V12MnGa3 (Pmmm) by r²SCAN -> volume 13.3 Å3/atom
CaBi₂O(PO₄)₂ (Pnma, #62) by r²SCAN -> volume 14.1 Å3/atom
KBiMnCl6 (P-31c) by r²SCAN+U+rVV10 -> volume 29.4 Å3/atom
TlCu(CO₃)(OH) (P6₃/m, #176) by r²SCAN+U+rVV10 -> volume 12.7 Å3/atom